DFT-r2SCAN run on Cr2TiCN2 (P-3m1, no. 164) finished: V/N = 9.2 Å^3/atom
DFT-r2SCAN run on TaNb3Be4B4 (P-6m2) finished: V/N = 10.0 Å^3/atom
DFT-r2SCAN run on CsIn2 (Pm-3m, no. 221) finished: formation energy = -0.24 eV/atom
r2SCAN+U run on YCrO3 (Pnma, no. 62) finished: V/N = 10.9 Å^3/atom
r2SCAN+U run on NiSc2O4 (Cmc21, no. 36) finished: ρ_calc = 4.82 g/cm^3, energy above the convex hull of competing phases = 84 meV per atom
DFT-r2SCAN run on V3BC2 (C2), no spin finished: formation energy = -0.68 eV/atom
DFT-HSE06 run on Cr2O3 (R32, no. 155) finished: formation energy = -2.32 eV/atom [measured: Cr2O3 (R-3c): formation enthalpy = -1139.7 kJ/mol (298 K)]
r2SCAN+U run on Mn2Fe2OsF15 (Cc, no. 9) finished: V/N = 12.9 Å^3/atom